Calculated properties

DFT (PBEsol) gives H diffusion along the Σ7 (321)[-111] symmetric tilt grain boundary in fcc Ir (remark: the same calculation in r2SCAN missed its lab check) an interstitial H migration energy along [-111] of 0.25 eV and an interstitial H migration energy along [1-45] of 0.43 eV.
r2SCAN-D4//rev-vdW-DF2 predicts that solid Tm(C17H29)2(BH4) (C17H29 has SMILES CC(C)(C)c1cc(C(C)(C)C)[c-](C(C)(C)C)c1) (2 formula units per primitive cell of the C2/c molecular crystal) (remark: the same calculation in rev-vdW-DF2 missed its lab check on differences between like compounds) has a sublimation energy excluding zero-point and thermal contributions of 134.7 kJ mol⁻¹, a Δ_subH at 298 K (approximated by static Δ_subE − 2RT) of 129.7 kJ mol⁻¹ and a change in D4 dispersion energy on sublimation (static, gas minus crystal) of 105.3 kJ mol⁻¹.
HSE06 hybrid DFT predicts that Ge on C's site next to a vacancy of C in C in Fd-3m (charge -1, spin 1/2, about C2h symmetry, nucleus: C with 4 C at 1.53 to 1.55 Å, 2.44 Å from the atom with the most spin, mean of 4 alike) has a ¹³C hyperfine tensor eigenvalue with the smallest absolute value of 5.21 MHz, an intermediate-magnitude principal value of the ¹³C hyperfine tensor of 5.30 MHz, a largest-magnitude principal value of the ¹³C hyperfine tensor of 10.7 MHz and a core-polarization correction to the ¹³C Fermi-contact hyperfine coupling of -1.70 MHz.
harmonic transition-state theory on rev-vdW-DF2 gives the step HCOOH* → HCO* + OH* on the (10-15) surface of ruthenium precovered with 1.8 PhEt per nm² (1.69 nm² cell, PhEt: ethylbenzene) (remark: this method missed its lab check on clean surfaces' barriers; an adsorbed state may be short-lived) a log10(k_1/s⁻¹), forward step, T = 200 °C of 9.8, a log10(k_1/s⁻¹), forward step, T = 300 °C of 10.2 and a log10(k_1/s⁻¹), forward step, T = 400 °C of 10.6.
r2SCAN on r2SCAN+rVV10 geometries gives a surface Ti atom (bonded to 5 O, and to N of the adsorbate; 0.7 Å below the adsorbate-free surface's top heavy atom) beside intact adsorbed HNMe2 on clean (101)-oriented anatase-type TiO2 surface (0.86 nm⁻² coverage) a Bader atomic charge q(Ti) in the electronic ground state of 2.29 e and a Q_Bader of Ti (final state, incl. core-hole charge) of 2.08 e.
transition-state theory with Eckart tunneling on r2SCAN-D4//ωB97X-D3(BJ) gives the gas-phase abstraction Mo(PhEt)2 + CH3 → Mo(cyclo[C(CH2CH2)CHCHCHCHCH])(PhEt) + CH4 (PhEt: ethylbenzene) (remark: not checked against measurements) a base-10 logarithm of the limiting high-pressure rate constant k_∞ in cm³ molecule⁻¹ s⁻¹ at 100 °C of -17.0, a base-10 logarithm of the limiting high-pressure rate constant k_∞ in cm³ molecule⁻¹ s⁻¹ at 200 °C of -16.2, a base-10 logarithm of the limiting high-pressure rate constant k_∞ in cm³ molecule⁻¹ s⁻¹ at 300 °C of -15.6 and a base-10 logarithm of the limiting high-pressure rate constant k_∞ in cm³ molecule⁻¹ s⁻¹ at 400 °C of -15.1.
r2SCAN-D4//ωB97X-D3(BJ) gives gaseous Zr(SiMe3)(OMe)3 (name: trimethoxo(trimethylsilyl)zirconium) (remark: not checked against measurements) a vertical ionization potential of 7.14 eV and an adiabatic IP of 6.54 eV.
binary-encounter-Bethe (BEB) theory on G0W0 levels//ωB97X-D3(BJ) gives gaseous Ta(OEt)5 (name: pentaethoxotantalum) (remark: not checked against measurements) an electron-impact TICS at 10 eV of 0.0363 Å², an electron-impact TICS at 12 eV of 1.35 Å², an electron-impact TICS at 15 eV of 5.26 Å², an electron-impact TICS at 20 eV of 14.7 Å², an electron-impact TICS at 30 eV of 28.7 Å² and an electron-impact TICS at 50 eV of 40.7 Å².
HSE06 hybrid DFT predicts that W on Hf's site next to Y on Zr's site in HfZrO4 in Pc (polar orthorhombic phase, Hf and Zr in alternate (001) planes, charge -1, spin 1, about C1 symmetry, nucleus: Hf with 7 O at 2.03 to 2.26 Å, 3.48 Å from the atom with the most spin) (remark: hardly checked against measurements for such a metal; the isotropic part lacks core polarization) has a ¹⁷⁷Hf principal hyperfine coupling constant (smallest in magnitude) of 5.27 MHz, a ¹⁷⁷Hf principal hyperfine coupling constant (middle by magnitude) of 5.61 MHz and a hafnium-177 hyperfine interaction tensor eigenvalue farthest from zero of 6.25 MHz.
HSE06 on r2SCAN geometries predicts that an In atom (bonded to 6 O at 2.09 to 2.27 Å) in amorphous In-Ga-Zn oxide (In:Ga:Zn = 1:2:1) (defect-free, quenched sample 8) (remark: such values missed their lab check, which had only other elements; a learned potential made the glass) has a ¹¹⁵In NMR quadrupolar coupling parameter C_Q of 148 MHz.
LAK on r2SCAN geometries predicts that an O atom (bonded to 1 In and 3 Ga; 3.50 Å from the defect) at interstitial H (charge -1; as a hydroxyl; nearest metals Ga at 2.5 Å, Ga at 2.5 Å, Ga at 2.7 Å, Ga at 2.9 Å and Zn at 2.9 Å) in amorphous In-Ga-Zn oxide (In:Ga:Zn = 1:4:1) (remark: such values missed their lab check; a learned potential made the glass; metals trap two of the electrons, and in HSE06 such forms are almost never as stable as charge +1; includes a lasting rearrangement of the glass) has a C_Q(¹⁷O) of 3.48 MHz.
HSE06 hybrid DFT gives magnesium replacing gallium neighboring magnesium replacing gallium (Mg(Ga)–Mg(Ga)) in β-gallium oxide in C2/m, #12 (charge 0, spin 1, on the Ga site with 4 O at a mean 1.84 Å and the Ga site with 6 O at a mean 2.00 Å, about C1 symmetry, nucleus: O with 3 Ga at 1.87 to 2.02 Å, 3.96 Å from the atom with the most spin) a smallest-magnitude principal value of the ¹⁷O hyperfine tensor of -6.23 MHz, an oxygen-17 hyperfine interaction tensor eigenvalue with the middle absolute value of -6.35 MHz, a ¹⁷O A-tensor eigenvalue of largest magnitude of -69.2 MHz and an A_iso^core(¹⁷O) of 17.9 MHz.